| crystal | theory | remark | r(Ti···Cl) of the scissile bond in the transition structure [angstrom] | Cl-Si bond length in the transition state (forming bond) [angstrom] | net adsorbate charge at the transition state from Bader analysis [e] | zero-point energy correction to the forward activation energy [eV] |
|---|---|---|---|---|---|---|
| step TiCl4* + SiI3* → TiCl3* + SiClI3* on the Si/Ti-terminated (131) facet of C54-TiSi2 (axes a < b < c) | rev-vdW-DF2 | the saddle has no imaginary mode on a rigid slab; close to its periodic image, so may depend on the cell's size; a much lower path may exist; a reactant or product has no intact minimum; further bonds break past the saddle | 2.60 | 2.55 | -1.56 | -0.02 |